DFT results

The copper interstitial in baddeleyite-type HfO₂ (charge +2, spin 1/2, about Ci symmetry, nucleus: Hf with 7 O at 2.04 to 2.20 Å, 2.96 Å from the atom with the most spin, mean of 2 alike) was studied in HSE06 (remark: hardly checked against measurements for such a metal; the isotropic part lacks core polarization), where its ¹⁷⁷Hf principal hyperfine coupling constant (smallest in magnitude) equals -3.44 MHz, its ¹⁷⁷Hf principal hyperfine coupling constant (middle by magnitude) equals -3.77 MHz and its ¹⁷⁷Hf A-tensor eigenvalue of largest magnitude equals -3.93 MHz.